Computed values

CuKSb2Se4 (Cmcm, no. 63)
functional: r²SCAN+rVV10
density: 5.33 g/cm³
energy above competing phases: 31 meV/atom
cohesive energy: 3.18 eV/atom

FeCoP (Pnma)
functional: r2SCAN meta-GGA
density: 7.50 g/cm³
energy above competing phases: -32 meV/atom
cohesive energy: 4.69 eV/atom
states at Fermi level: 0.25 per eV per atom

CsNaCoI4 (cesium sodium cobalt iodide) (Pnma, no. 62)
functional: r²SCAN+rVV10
density: 4.05 g/cm³
energy above competing phases: 33 meV/atom
cohesive energy: 2.84 eV/atom

SnGa2Si2Te3 (R3m, no. 160)
functional: r²SCAN+rVV10
density: 4.98 g/cm³
energy above competing phases: 52 meV/atom
cohesive energy: 3.56 eV/atom

V2O5 (I41)
functional: r2SCAN meta-GGA
density: 1.85 g/cm³
energy above competing phases: 46 meV/atom
cohesive energy: 5.78 eV/atom
observed: V2O5 (Pmmn): density 3.4 g/cm³ (given as relative density), cohesive energy 5.56 eV per atom

lutetium oxychloride (R-3m, no. 166)
functional: r²SCAN+rVV10
density: 6.86 g/cm³
energy above competing phases: -110 meV/atom
cohesive energy: 6.33 eV/atom

MoNi4Pd4 intermetallic (I4/mmm, no. 139)
functional: DFT (PBE)
density: 10.43 g/cm³
energy above competing phases: -8 meV/atom
cohesive energy: 4.53 eV/atom
states at Fermi level: 1.06 per eV per atom

Ca2TiO4 (calcium titanium oxide) (I4/mmm, no. 139)
functional: r2SCAN meta-GGA
density: 3.69 g/cm³
energy above competing phases: 39 meV/atom

magnesium pyrosulfate (P2_1/c, no. 14)
functional: r2SCAN meta-GGA
density: 2.57 g/cm³
energy above competing phases: -69 meV/atom
cohesive energy: 4.54 eV/atom

Mn2CO6Se (Pmn2_1, no. 31)
functional: r²SCAN+U
density: 4.24 g/cm³
energy above competing phases: 48 meV/atom

V3O7 (P63/m)
functional: PBE+U
density: 2.73 g/cm³
states at Fermi level: 0.15 per eV per atom
observed: V3O7 (C2/c): density 3.61 g/cm³

AgHgF8 (silver mercury fluoride) (P-1, no. 2)
functional: DFT (PBE)
density: 4.28 g/cm³
cohesive energy: 2.06 eV/atom